[r2SCAN+rVV10] In-doped tetragonal (P42/nmc) HfO2 with In on 6.25% of cation sites and compensating vacancies on 1.56% of O sites, epitaxially strained to the (111) plane of the polar phase at -2% biaxial strain, in its own lowest-energy orientation, single Hf30In2O63 SQS (remark: the tetragonal cell is distorted, and is tetragonal only on average): cell volume per cation = 34.10 Å³, average in-plane stress (positive = tensile, negative = compressive) = 3.0 GPa